Ca3YTe4 (P4/mmm) by r²SCAN → shear modulus 29 GPa, Young's modulus 71 GPa
BiRh$_{3}$Sn$_{2}$ (P6/mmm, No. 191), (10$\bar{1}$0) slab by r²SCAN → work function 4.15 eV
Br$_{2}$ClI$_{3}$NbTl (P1, No. 1), (01$\bar{1}$) slab by r2SCAN+rVV10 → surface energy 0.17 J/m2
CdZnTeS (P3m1), temperature: 300 by HSE06 → lattice thermal conductivity in its best direction at 300 K by the Boltzmann equation in HSE06 11.52 W/(m K), mean lattice thermal conductivity with one isotope of each element at 300 K by the Boltzmann equation in HSE06 11.28 W/(m K), share of the heat-carrying phonons' scattering that is by four-phonon collisions at 300 K by the Boltzmann equation in HSE06 20.4 %, free path beyond which half of the heat is carried at 300 K by the Boltzmann equation in HSE06 164.9 nm, lattice thermal conductivity along a at 300 K by the Boltzmann equation in HSE06 11.52 W/(m K), lattice thermal conductivity along b at 300 K by the Boltzmann equation in HSE06 11.52 W/(m K)
Al$_{3}$Re$_{4}$ (P4/nmm, No. 129) by r²SCAN → formation energy -0.33 eV/atom
ilmenite iron titanium trioxide (R$\bar{3}$, No. 148), (0001) slab by r²SCAN → surface energy 0.74 J/m2
Ag$_{2}$MgTe$_{2}$ (R$\bar{3}$m, No. 166), (10$\bar{1}$1) slab by r2SCAN+rVV10 → surface energy 0.51 J/m2
AgCuGaInTe$_{4}$ (I$\bar{4}$, No. 82) by AMSET without the carriers' screening of phonons (r2SCAN's bands fitted to HSE06's, with spin-orbit coupling) → mobility of electrons at 300 K by AMSET 1508 cm²/(V s), peak power factor with electrons at 300 K by AMSET 6.5 μW/(cm K²), Seebeck coefficient with 10¹⁹ electrons per cm³ at 300 K by AMSET -76 μV/K, peak figure of merit with electrons at 300 K for an assumed lattice 0.17, mobility of electrons at 300 K by AMSET along the second-best axis 1459 cm²/(V s), rate at which polar phonons scatter electrons in the pure crystal at 300 K 10.2 per ps
AlGa$_{2}$Li (P4/mmm, No. 123) by r²SCAN → magnetic moment 0.00 μB/atom
wurtsalt ZnZrN2 (P3m1) by DD-RSH-CAM with spin-orbit coupling → computed excess of the least direct gap over the band gap by DD-RSH-CAM 0.66 eV
Ti2VMoC4 (R-3m) by r²SCAN → bulk modulus 300 GPa
Hg2Ga4GeSiP8 (P-42m), (001) surface by r²SCAN (remark: may be polar) → surface energy 0.90 J/m2